Calculated properties

An In atom (neighbours O at 2.02, 2.10, 2.10 and 2.55 Å; H at 1.84 Å; nearest metal Ga at 2.99 Å; 1.84 Å from the defect) at an O vacancy holding one H (charge 0; as H on metal; the missing O was bonded to 2 In and 2 Ga; nearest metals Ga at 1.8 Å, In at 2.0 Å, In at 2.3 Å, Ga at 2.5 Å and Ga at 3.7 Å) in amorphous oxide of In and Ga in the atomic ratio 1:2 was studied in DFT-r2SCAN (remark: not checked against measurements; a learned potential made the glass; it may ionize in a larger cell; this method's Ga and In couplings were 30 to 70% too small in two measured radicals; the isotropic part lacks core polarization; this form is never the stable one in HSE06), where its A_iso(¹¹⁵In) equals 276 MHz, its smallest-magnitude principal value of the ¹¹⁵In hyperfine tensor equals 254 MHz, its principal value of A(¹¹⁵In) with the second-largest magnitude equals 257 MHz and its ¹¹⁵In hyperfine coupling tensor principal component (largest in magnitude) equals 317 MHz.